compound; symmetry; system; theory; remark; C_Q(⁴⁷Ti) [MHz]
tetragonal strontium titanium oxide; -; Cr_Ti, charge 0, spin 1, about C1 symmetry, nucleus: Ti with 6 O at 1.87 to 2.06 Å, 3.86 Å from the atom with the most spin, mean of 2 alike; r2SCAN on HSE06 geometries; "not checked against measurements; some of the distortion may be the host's own"; 4.02
anatase titania; -; substitutional vanadium impurity at the Ti site, charge -1, spin 1, about C2v symmetry, nucleus: Ti with 6 O at 1.88 to 1.99 Å, 3.75 Å from the atom with the most spin, mean of 2 alike; PBEsol on HSE06 geometries; not checked against measurements; -7.91
wurtzite aluminium nitride; P6_3mc; Ca_Al-Ti_Al associate, charge +1, spin 1/2, about C1 symmetry, nucleus: Ti with 4 N at 1.85 to 1.93 Å, part of the defect, 4.76 Å from the atom with the most spin; DD-PBE0 on HSE06 geometries; "not checked against measurements; the sign means little, as η is near 1"; -18.8
4H-carborundum; -; Cl_C-Ti_Si associate, 4H polytype, charge 0, spin 1/2, on the quasi-cubic site of C and the quasi-cubic site of Si, about Cs symmetry, nucleus: Ti with 4 C at 1.96 to 2.39 Å, 1 Cl at 2.41 Å and 1 Si at 2.64 Å, part of the defect and with the most spin; DD-PBE0 on HSE06 geometries; "not checked against measurements; the ground state is unsure"; 52.7
B1 magnesia; -; Ti_Mg, charge +1, spin 1/2, about D4h symmetry, nucleus: Ti with 6 O at 2.01 to 2.09 Å, part of the defect and with the most spin; r2SCAN on HSE06 geometries; not checked against measurements; 31.3